Ag3InAl2Se6 (space group I-42d) was studied in SG4, where its calculated band gap equals 0.71 eV.
GaBiTe2 (space group R-3m) was studied in MACE-MPA-0 (machine-learned potential), where its shear modulus (Hill average) equals 16.87 GPa, its Young's modulus (Hill average) equals 42.62 GPa, its elastic constant C11 equals 55.25 GPa, its elastic constant C12 equals 15.38 GPa, its elastic constant C13 equals 23.41 GPa and its elastic constant C33 equals 36.94 GPa.
Ta4IrMg3 (space group Pmmm) was studied in SevenNet-0 (machine-learned potential), where its shear modulus (Hill average) equals 28.35 GPa, its Young's modulus (Hill average) equals 79.40 GPa, its Poisson's ratio (Hill average) equals 0.400, its longitudinal speed of sound in a polycrystal equals 3.856 km/s, its transverse speed of sound in a polycrystal equals 1.572 km/s and its elastic Debye temperature equals 202.6 K.
Within DFT-PBEsol, HfSc5Ru8In2 (space group P2/m) is found to have a bulk modulus of 172 GPa.